First-principles data

Q: What does PBEsol on r²SCAN+rVV10 geometries give for the perovskite modification of LaScO₃ ((001) film at +1% biaxial strain, space group P21/m, pseudocubic axes a ≤ b) (remark: not checked against measurements)?
A: The mean Z*_aa(O) is -2.78 e, the bb component of the Born effective charge tensor averaged over O sites is -2.66 e and the avg. O Born effective charge (BEC, cc component) is -2.80 e.

Q: What does LAK give for La2InGe2 (P4/mbm) (r2SCAN structure)?
A: The ballistic conductance per unit area across the (001) plane is 0.405 ×10¹⁵ S/m², the ballistic conductance per unit area across the (100) plane is 0.256 ×10¹⁵ S/m², the ballistic conductance per unit area across the (110) plane is 0.243 ×10¹⁵ S/m², the ballistic conductance per unit area across the (101) plane is 0.386 ×10¹⁵ S/m² and the ballistic conductance per unit area across the (111) plane is 0.366 ×10¹⁵ S/m².

Task: estimate the DFT (PBEsol) result for zinc blende Al₀.₇₅Sc₀.₂₅N doped with 2.08% Y on the cation sites (stress-free, one quasi-random Al35Sc12YN48 cell) (remark: not checked against measurements).
Answer: relative energy (wurtzite phase = 0) 101.0 meV per formula unit

Q: What does r²SCAN+rVV10 give for polar orthorhombic ZrO₂ with Ti substituting for 6.25% of the cations ((001) film at +1% biaxial strain, one quasi-random Zr30Ti2O64 cell, single domain, axis 1 the long one and 3 along the polarization as counted from fluorite) (remark: not checked against measurements)?
A: The C44 is 80 GPa, the C55 is 67 GPa and the C66 is 106 GPa.

Task: estimate the HSE06 on r²SCAN geometries result for gallium arsenide (F-43m, No. 216) (in shear on (110) along [001], other stresses relaxed) (remark: the same calculation in r2SCAN missed its lab check; a rough estimate, from a coarse k-mesh).
Answer: ideal shear strength (estimated at the r2SCAN peak strain) 15.5 GPa

Task: estimate the HSE06 on r²SCAN geometries result for a Zn atom (bonded to 4 O; 3.81 Å from the defect) at an O vacancy holding one H (charge +1; as H on metal; the missing O was bonded to 4 Zn; nearest metals Zn at 1.7 Å, Zn at 2.1 Å, Zn at 2.8 Å, Zn at 3.2 Å and Zn at 3.6 Å) in a-Ga-Zn-O (cation ratio Ga:Zn = 1:5) (remark: such values missed their lab check; a learned potential made the glass; includes a lasting rearrangement of the glass; the sign means little, as η is near 1).
Answer: nuclear quadrupole coupling constant C_Q of ⁶⁷Zn -10.7 MHz

Q: What does PBEsol + Boltzmann transport with a constant mean free path give for Lu5Si3 (P63/mcm) (r2SCAN structure) (remark: not checked against measurements)?
A: The Δρ_⊥/ρ_0 (orbital, averaged over three axes, Bλ = 100 T·nm) is 2.1 %, the Δρ_⊥/ρ_0 (orbital, averaged over three axes, Bλ = 1000 T·nm) is 41 %, the orbital Δρ/ρ (B ∥ I, three-axis average, Bℓ = 100 T nm) is 0.75 % and the orbital Δρ/ρ (B ∥ I, three-axis average, Bℓ = 1000 T nm) is 13 %.

Task: estimate the scalar-relativistic Hartree-Fock result for an isolated neutral Ca–Zr atom pair (lowest electronic state found, relative to the separate atoms) (remark: not checked against measurements).
Answer: pair interaction energy at an interatomic distance of 1.2 Å 63.32 eV, pair interaction energy at an interatomic distance of 1.3 Å 44.05 eV, pair interaction energy at an interatomic distance of 1.4 Å 30.99 eV, pair interaction energy at an interatomic distance of 1.5 Å 21.95 eV, pair interaction energy at an interatomic distance of 1.6 Å 15.64 eV and pair interaction energy at an interatomic distance of 1.8 Å 8.145 eV